Simulation summary

Q: What does TM give for a (11-20)-oriented surface of CaAu₂AgAl₂ (P-3m1, trigonal) (8.9 Å thick film)?
A: The calculated band gap is 0.0 eV.

Task: estimate the BEEF-vdW result for neutral V_Ni (site 1 of 2) in Ti₆Ni₇Al₁₆ (Fm-3m, cubic) (29-atom host supercell, chemical potentials taken from the elemental phases).
Answer: E_f 1.7 eV

Task: estimate the r2SCAN result for Ni_Co in NbVCo₂ (P4/mmm, tetragonal) (substitution level 1/16) (remark: doubtful: it relaxed to a cell whose proportions differ from the given one's by over 8%).
Answer: DOS within ~0.4 eV of EF 0.703 states/eV per atom, spin polarisation of the electronic states near the Fermi level 44.24 %, net spin magnetization integrated over the cell 28.91 μ_B and maximum site-projected spin moment 1.637 μ_B

Q: What does PBEsol give for Mg3La4Ge (P4/mmm)?
A: The V/N is 29 Å^3/atom.

Q: What does r2SCAN give for Ca2Mn3NiAs4 (P-4m2)?
A: The unit-cell parameter a is 4.505 Å, the c is 9.536 Å, the crystallographic density Dx is 5.176 g cm⁻³, the average nearest-neighbor distance is 2.661 Å and the mean bond length at the Mn site for 4-fold coordination is 2.508 Å.

Task: estimate the r2SCAN result for neutral V_Nb in TiNb₂Ge₆ (C222, orthorhombic) (cell size N_atoms = 36).
Answer: DOS within ~0.4 eV of EF 0.345 states/eV per atom

Q: What does PBEsol+SOC give for a neutral Nb vacancy in AlHfNbO6 (P42nm) (36-atom cell)?
A: The net spin magnetization integrated over the cell is 4.999 μ_B, the maximum site-projected spin moment is 0.926 μ_B and the maximum absolute site-resolved orbital moment m_orb is 0.008 μ_B.

Q: What does r2SCAN give for a (001)-oriented surface of Ta₅Mo₂ (C2/m, monoclinic) (7.2 Å thick film)?
A: The DOS within ~0.2 eV of EF is 1.021 states/eV per atom.

Task: estimate the LDA result for neutral Au_Pd in Pd₆AuSn₁₂ (R-3, rhombohedral) (cell size N_atoms = 38) (remark: doubtful).
Answer: DOS within ~0.4 eV of EF 0.477 states/eV per atom

Q: What does optB88-vdW give for Nb substituting for Ti in Ti2WAl (Fm-3m) (1 in 16)?
A: The DOS within ~0.4 eV of EF is 0.681 states/eV per atom.

Task: estimate the PBEsol result for a (110)-oriented surface of RbClF (I4/mmm, tetragonal) (8.4 Å thick film).
Answer: E_vac − E_VBM 6.1 eV

Task: estimate the r2SCAN result for La₃Pd₂Si₂N₃ (I4/mmm, tetragonal).
Answer: ΔEf -1.3 eV/atom

Task: estimate the r2SCAN result for a (10-10)-oriented surface of ScCu₃Ga₂ (P6₃/mmc, hexagonal) (3.6 Å thick film).
Answer: average nearest-neighbor distance 2.482 Å, film thickness t from the outermost nuclear positions 2.381 Å and minimum distance between any two atoms 2.386 Å

Task: estimate the r2SCAN+rVV10 result for Cl_S in Sr₂Fe₃O₃S₂ (Pbam, orthorhombic) (substitution level 1/8).
Answer: DOS within ~0.4 eV of EF 0.207 states/eV per atom, spin polarisation of the electronic states near the Fermi level -86.97 %, net spin magnetization integrated over the cell 47 μ_B and maximum site-projected spin moment 3.464 μ_B

Q: What does TM give for a two-dimensional (2D) nanosheet of LiScI₄ (C2/m, monoclinic) (4 monolayers)?
A: The E_vac − E_VBM is 6.2 eV.

Q: What does HSEsol give for ScFeSi (P4/nmm)?
A: The DOS within ~0.4 eV of EF is 0.476 states/eV per atom.